Simulation summary

When rhombohedral calcium cobalt titanium oxide Ca3CoTiO6 (space group R-3c) is calculated with DFT (PBEsol), the heat of formation is -2.7 eV/atom.
When CsK2RbI2Br2 (space group I-4m2) is calculated with PET-OMat-S+D3(BJ) (machine-learned potential), the heat of formation is -1.8 eV/atom.
We ran WC on AgBa3N (space group P63/mmc) and found that its heat of formation is -0.5 eV/atom.
When Hf3TiCN3 (space group R3m) is calculated with DFT (PBE), the heat of formation is -1.6 eV/atom.